Calculated properties

HI/Si(100) adsorption system, bare p(2×2) substrate with buckled dimers, coverage 0.85 per nm², intact
functional: ωB97M-V//r²SCAN+rVV10
remark: the same calculation in r2SCAN+rVV10 missed its lab check; at best metastable, as a reacted form is lower in r2SCAN+rVV10
adsorption energy (negative if bound): -0.24 eV

pyridine adsorbed on amorphous SiO2 with 4.1 Si-CH3 per nm², coverage 0.69 per nm², intact
functional: RPA@PBEsol//r²SCAN+rVV10
remark: not checked against measurements; one small patch, and a learned potential made the glass
adsorption energy (negative if bound): -0.43 eV

2,2,6,6-tetramethyl-3,5-heptanedione (enol) adsorbed on amorphous HfO2 with 6.7 OH per nm², coverage 0.42 per nm², intact
functional: ωB97M-V//r²SCAN+rVV10
remark: not checked against measurements; one small patch, and a learned potential made the glass
adsorption energy (negative if bound): -1.77 eV

adsorbed N<sub>2</sub>H<sub>4</sub> on hydroxylated alpha-Al<sub>2</sub>O<sub>3</sub>(0001), 15.3 bridging OH/nm², coverage 0.73 per nm², intact
functional: RPBE-D3//r²SCAN+rVV10
remark: not checked against measurements
adsorption energy (negative if bound): -0.63 eV

MoCp(CO)2(NO) adsorbed on Mo(110)
functional: r²SCAN+rVV10//rev-vdW-DF2
remark: the same calculation in rev-vdW-DF2 missed its lab check; some starts fell apart, so it may be short-lived
adsorption energy E<sub>ads</sub> (negative = bound): -6.77 eV
ΔE<sub>f</sub> (vs. Mo(s), CH<sub>4</sub>(g), H<sub>2</sub>O(g), NH<sub>3</sub>(g), H<sub>2</sub>(g)): 6.67 eV